Calculated properties

TaVMoO8 (space group Cm) by r2SCAN -> shortest O nearest-neighbour distance 1.607 Å, distance from O to its farthest first-shell neighbor 2.108 Å
Sn2Ge2Se5S3, free-standing 2D crystal by PBE -> mh* (harmonic average over directions) 0.351 m_e
ScGaO3 (space group R32), +1% biaxial strain in the (0001) plane by PBE -> (0001) out-of-plane strain -0.847 %
MnS (space group P4/nmm), at 2 GPa by PBEsol -> total magnetic moment per atom 0.56 Bohr magnetons per atom
CrTaO4 (space group I4_1md), +1.6% biaxial strain in the (110) plane by PBEsol -> V/N 10.9 Å3/atom
Al4PAs2Sb (space group Pm), +2.4% uniaxial strain along [001] by PBEsol -> lattice constant a 5.660 Å, b 4.063 Å, c-axis length 8.336 Å, crystallographic density Dx 3.556 g/cm³, average nearest-neighbor distance 2.459 Å, shortest As nearest-neighbour distance 2.460 Å
BaS3 (space group P-421m) by PBEsol -> ΔHf -1.14 eV atom⁻¹
Li4CaCdSi2 (space group R-3m) by PBEsol -> ΔHf -0.25 eV atom⁻¹